Computed values

aluminium monoxycarbide in #186 by r2SCAN+rVV10 => density ρ 3.46 g/cm^3, energy above the convex hull of competing phases 78 meV atom⁻¹, cohesion energy 5.97 eV/atom [experiment: Al2CO (wurtzite, P63mc): density = 3.09 g/cm³ (X-ray density)]
CaGaN in P4/nmm by r2SCAN+rVV10 => density ρ 4.37 g/cm^3, energy above the convex hull of competing phases -9 meV atom⁻¹, cohesion energy 4.25 eV/atom, electronic density of states at the Fermi level N(E$_F$) 0.14 per eV per atom [experiment: CaGaN (phase not stated): density = 4.29 g/cm³ (tetragonal)]
Nd$_3$SbTe$_2$ in #71 by r2SCAN+rVV10 => density ρ 7.02 g/cm^3, energy above the convex hull of competing phases -3 meV atom⁻¹, electronic density of states at the Fermi level N(E$_F$) 0.47 per eV per atom
FeCo$_6$Al$_5$ in #164 by r²SCAN => density ρ 6.64 g/cm^3, energy above the convex hull of competing phases 20 meV atom⁻¹, cohesion energy 4.71 eV/atom, electronic density of states at the Fermi level N(E$_F$) 0.35 per eV per atom
Mn3Co4Ge in I4/mmm by r²SCAN => density ρ 8.56 g/cm^3, energy above the convex hull of competing phases 36 meV atom⁻¹, cohesion energy 4.24 eV/atom, electronic density of states at the Fermi level N(E$_F$) 0.62 per eV per atom
6R-calcium disilicide in #166 by r²SCAN => density ρ 2.44 g/cm^3, energy above the convex hull of competing phases -16 meV atom⁻¹, cohesion energy 4.24 eV/atom, electronic density of states at the Fermi level N(E$_F$) 0.15 per eV per atom [experiment: density = 2.41 g/cm³ (X-ray)]
rock-salt scandium monosulphide by r²SCAN => density ρ 3.62 g/cm^3, energy above the convex hull of competing phases 15 meV atom⁻¹, cohesion energy 5.58 eV/atom, electronic density of states at the Fermi level N(E$_F$) 0.51 per eV per atom [experiment: density = 3.59 g/cm³ (pycnometry)]
YCu$_2$Te$_3$ in #12 by GGA-PBEsol => density ρ 6.37 g/cm^3, energy above the convex hull of competing phases 62 meV atom⁻¹, electronic density of states at the Fermi level N(E$_F$) 0.41 per eV per atom
Zr5N4 in I4/m, no spin by r²SCAN => density ρ 7.02 g/cm^3, cohesion energy 7.05 eV/atom, electronic density of states at the Fermi level N(E$_F$) 0.514 per eV per atom
Ta2Si in I4/mcm by r²SCAN => density ρ 13.48 g/cm^3, energy above the convex hull of competing phases -4 meV atom⁻¹, cohesion energy 7.47 eV/atom, electronic density of states at the Fermi level N(E$_F$) 0.47 per eV per atom [experiment: density = 13.5 g/cm³ (C16, calculated from lattice constants)]
Zr2PbN in P63/mmc by r2SCAN+rVV10 => density ρ 9.46 g/cm^3, energy above the convex hull of competing phases 44 meV atom⁻¹, cohesion energy 6.12 eV/atom, electronic density of states at the Fermi level N(E$_F$) 0.44 per eV per atom
Hf$_{15}$MoO$_{32}$ in #8 by r²SCAN => density ρ 11.46 g/cm^3, energy above the convex hull of competing phases 138 meV atom⁻¹, cohesion energy 7.56 eV/atom
Ga$_2$GeSe in #122 by r2SCAN+rVV10 => density ρ 5.15 g/cm^3, energy above the convex hull of competing phases -2 meV atom⁻¹, cohesion energy 3.54 eV/atom
cubic perovskite caesium calcium chloride in #221 by r2SCAN+rVV10 => density ρ 3.00 g/cm^3, energy above the convex hull of competing phases -19 meV atom⁻¹, cohesion energy 4.06 eV/atom [experiment: density = 2.9 g/cm³]
Sr$_8$Hf$_8$O$_{23}$(CO) in #6, spin polarization neglected by r²SCAN => density ρ 7.52 g/cm^3, cohesion energy 6.86 eV/atom
LiLaSb in P-6m2 by r2SCAN+rVV10 => density ρ 5.68 g/cm^3, energy above the convex hull of competing phases -10 meV atom⁻¹, cohesion energy 3.97 eV/atom, electronic density of states at the Fermi level N(E$_F$) 0.19 per eV per atom
Ti$_2$FeSi$_2$ in #12 by r²SCAN => density ρ 4.94 g/cm^3, energy above the convex hull of competing phases 59 meV atom⁻¹, cohesion energy 5.32 eV/atom, electronic density of states at the Fermi level N(E$_F$) 0.42 per eV per atom
LiSnTe$_2$ in #166 by r2SCAN+rVV10 => density ρ 5.83 g/cm^3, energy above the convex hull of competing phases 18 meV atom⁻¹, cohesion energy 3.09 eV/atom, electronic density of states at the Fermi level N(E$_F$) 0.29 per eV per atom
Co$_2$VAl in #225 by r²SCAN => density ρ 6.96 g/cm^3, energy above the convex hull of competing phases -82 meV atom⁻¹, cohesion energy 4.85 eV/atom, electronic density of states at the Fermi level N(E$_F$) 0.28 per eV per atom
Sc2MnNi3 in P63/mmc by r²SCAN => density ρ 6.26 g/cm^3, energy above the convex hull of competing phases -12 meV atom⁻¹, cohesion energy 4.64 eV/atom, electronic density of states at the Fermi level N(E$_F$) 0.53 per eV per atom
CuRh$_2$Te$_4$ in #227 by r²SCAN => density ρ 7.73 g/cm^3, energy above the convex hull of competing phases 1 meV atom⁻¹, cohesion energy 3.81 eV/atom, electronic density of states at the Fermi level N(E$_F$) 0.46 per eV per atom
CaCuSn$_3$ in #107 by r2SCAN+rVV10 => density ρ 6.19 g/cm^3, energy above the convex hull of competing phases 87 meV atom⁻¹, cohesion energy 3.61 eV/atom, electronic density of states at the Fermi level N(E$_F$) 0.27 per eV per atom
RaSrNb$_4$N$_8$ in #162 by r²SCAN => density ρ 5.51 g/cm^3, energy above the convex hull of competing phases -55 meV atom⁻¹, cohesion energy 6.03 eV/atom
K$_2$Cu$_2$SnTe$_4$ in #72 by r2SCAN+rVV10 => density ρ 4.98 g/cm^3, energy above the convex hull of competing phases 45 meV atom⁻¹, cohesion energy 3.16 eV/atom
C-type yttrium(III) oxide by r2SCAN+U+rVV10 => density ρ 5.06 g/cm^3, energy above the convex hull of competing phases -544 meV atom⁻¹ [experiment: density = 5.01 g/cm³ (theoretical density)]
SrAg$_2$ in #74 by r2SCAN+rVV10 => density ρ 6.73 g/cm^3, energy above the convex hull of competing phases -46 meV atom⁻¹, cohesion energy 3.02 eV/atom, electronic density of states at the Fermi level N(E$_F$) 0.34 per eV per atom
Zr$_3$TlO in #63 by r²SCAN => density ρ 8.86 g/cm^3, energy above the convex hull of competing phases 43 meV atom⁻¹, cohesion energy 5.63 eV/atom, electronic density of states at the Fermi level N(E$_F$) 0.53 per eV per atom
β′-CuZn by r2SCAN+rVV10 => density ρ 8.72 g/cm^3, energy above the convex hull of competing phases 2 meV atom⁻¹, cohesion energy 3.02 eV/atom, electronic density of states at the Fermi level N(E$_F$) 0.23 per eV per atom [experiment: density = 8.32 g/cm³ (zhanghengite, calculated from X-ray cell)]
Ba$_3$BP$_3$O$_{12}$ in #73 by r²SCAN => density ρ 4.15 g/cm^3, energy above the convex hull of competing phases 3 meV atom⁻¹, cohesion energy 5.94 eV/atom [experiment: density = 4.208 g/cm³ (orthorhombic)]
C12TeF10 in P21 by r²SCAN => density ρ 2.36 g/cm^3, energy above the convex hull of competing phases 409 meV atom⁻¹, cohesion energy 5.18 eV/atom
LiZn2GaSe4 in I-4 by r2SCAN+rVV10 => density ρ 4.82 g/cm^3, cohesion energy 3.27 eV/atom
Hf$_{12}$Zr$_4$CN$_{15}$ in #164, spin polarization neglected by r²SCAN => density ρ 12.01 g/cm^3, cohesion energy 7.45 eV/atom, electronic density of states at the Fermi level N(E$_F$) 0.197 per eV per atom